Calculated properties

crystal  symmetry  case  functional  remark  result  measured
GeSi<sub>2</sub>O<sub>6</sub>  C222  -1.5% strain applied along the [001] axis  PBE+D3(BJ)  -  atomic volume 14.6 Å³/atom  -
PdNiAu<sub>2</sub>Sn<sub>4</sub>  P-3m1  under biaxial strain of -1.2% in the (0001) plane  PBEsol  -  electronic density of states near the Fermi level (within about 0.2 eV) 0.374 states/eV per atom; E<sub>strain</sub> 3.062 meV per atom; average in-plane stress (tensile positive) -2.001 GPa  -
Ir<sub>11</sub>Ni  P-6m2  -1.2% strain applied along the [1-100] axis  PBE  -  atomic volume 14.2 Å³/atom  -
Pb<sub>2</sub>TiSnO<sub>6</sub>  P4/mmm  -  PBE  doubtful  harmonic mean of the directional hole effective masses 0.507 m_e  -
Al2SeS  -  sheet, +1% biaxial strain in its plane  r2SCAN  -  lowest zone-centre optic mode frequency (negative when imaginary) 77.59 cm⁻¹  -
CaHgOS  P6<sub>3</sub>mc  under biaxial strain of +0.8% in the (0001) plane  PBEsol  -  calculated lowest direct bandgap 0.766 eV  -
PtNiCu<sub>2</sub>  C2/m  -  PBE  -  atomic volume 12.7 Å³/atom  -
MgSn<sub>3</sub>O<sub>4</sub>  Pmm2  -  r2SCAN  -  harmonic mean of the directional hole effective masses 0.588 m_e  -
BaPbTi<sub>2</sub>O<sub>6</sub>  Amm2  -  PBEsol  doubtful  harmonic mean of the directional hole effective masses 1.211 m_e  -
PtRhAl<sub>4</sub>  P4/mmm  -  PBEsol  -  a-axis lattice constant 4.283 Å; cell length c 5.552 Å; ρ<sub>calc</sub> 6.618 g/cm³; mean NN distance 2.543 Å; shortest Pt nearest-neighbour distance 2.567 Å; maximum first-shell Pt–neighbour separation r<sub>max</sub> 2.776 Å  -
SrFI  P4/nmm  -  rev-vdW-DF2  doubtful  harmonic mean of the directional hole effective masses 0.895 m_e  -
Ba3HfTi2O9  Amm2  -  MACE-MPA-0 (machine-learned potential)  -  lowest zone-centre optic mode frequency (negative when imaginary) -248.5 cm⁻¹  -
CuPt-ordered GaAlAs2  R3m  -2.25% uniaxial strain along [0001]  GFN1-xTB (tight binding)  -  atomic volume 22.6 Å³/atom  -
ordered Mg<sub>0.375</sub>Zn<sub>0.625</sub>O  P3m1  [11-20], [0001] shear strain component = +3%  PW91  -  harmonic mean of the directional hole effective masses 0.955 m_e  -
Ti<sub>4</sub>Al<sub>2</sub>CN  P-3m1  -1.5% strain applied along the [1-100] axis  PET-OMAD-S (machine-learned potential)  -  E<sub>strain</sub> 2.189 meV per atom; applied uniaxial stress (σ > 0 for tension) -3.571 GPa  -
ordered GaP<sub>0.5</sub>As<sub>0.5</sub>  Pmn2<sub>1</sub>  under biaxial strain of +2% in the (001) plane  HSE06@PBE  -  calculated lowest direct bandgap 1.660 eV  GaP0.5As0.5 (alloy, F-43m): smallest direct gap = 2.04 eV (polycrystal, 1e+17 carriers per cm³, 300 K, electroreflectance)
CsMnAs<sub>2</sub>Te<sub>7</sub>  C2  -  PBE  -  atomic volume 40.8 Å³/atom  -
ordered Hf<sub>0.6</sub>Zr<sub>0.4</sub>O<sub>2</sub>  R-3m  under an applied pressure of 16 GPa  PBEsol  -  a-axis lattice constant 3.500 Å; cell length c 42.86 Å; ρ<sub>calc</sub> 9.620 g/cm³; mean NN distance 2.136 Å; shortest O nearest-neighbour distance 2.128 Å; maximum first-shell O–neighbour separation r<sub>max</sub> 2.161 Å  -
BaAg2Ga  R-3m  +1% biaxial strain in the (0001) plane  PBEsol  -  atomic volume 26.0 Å³/atom  -
Tl<sub>3</sub>SbS<sub>3</sub>  R3m  +1.5% strain applied along the [11-20] axis  SevenNet-0 (machine-learned potential)  -  E<sub>strain</sub> 0.061 meV per atom; applied uniaxial stress (σ > 0 for tension) 0.056 GPa  -
HfW<sub>2</sub>MoN<sub>4</sub>  P3m1  -  PET-MAD-S 1.6 (machine-learned potential)  -  atomic volume 10.4 Å³/atom  -
MoPtS4  P-6m2  -  rVV10  without LO-TO splitting  top zone-centre optical mode 416 cm⁻¹  -
ordered TaSi<sub>0.5</sub>Ge<sub>0.5</sub>  Pmmm  -  r2SCAN  doubtful  ⟨v<sub>F</sub>⟩ 7.667 10⁵ m/s  -
Zr<sub>2</sub>GeSiO<sub>8</sub>  I-4  -  GLLB-SC  -  calculated band gap 6.94 eV  -